Computed values

Task: estimate the rev-vdW-DF2 result for Ir(acac)3* → Ir(acac)2* + acac* on Al-precovered Ir(111) (11.2 Al/nm²) (1.61 nm² cell, acac: acetylacetonate) (remark: the surface itself rearranges; the layer rearranges into a higher form than its reference, and a lower one may exist; the search may have missed a lower arrangement of the layer; DFT didn't follow the whole path).
Answer: Ir-O distance in the transition state (breaking bond) 2.12 Å, magnitude of the transition state's imaginary frequency (rigid slab) 168 cm-1, net Bader charge on the adsorbate in the transition state -5.12 e and zero-point correction to the forward barrier -0.05 eV